First-principles data

When Sr2CrTaO6 (#225) (FM) is calculated with DFT-HSE06, the net magnetization is 0.3 μ_B/atom.
We ran DFT-r2SCAN on K2MnCl4Br2 (I4/mmm) (+1.2% uniaxial strain along [001]) and found that its net magnetization is 0.3 μ_B/atom.
When AmCl2 (#14) is calculated with HISS, the net magnetization is 2.3 μ_B/atom.
We ran vdW-DF2 on Fe7Pt (#139) and found that its net magnetization is 2.3 μ_B/atom.